With mBEEF, we obtain for AgAlTe2 (space group I-42d) a heat of formation of -0.49 eV per atom.
Calculations on La2AgCuSi2 (space group P-6m2) with HSE06 yield a heat of formation of -0.65 eV per atom.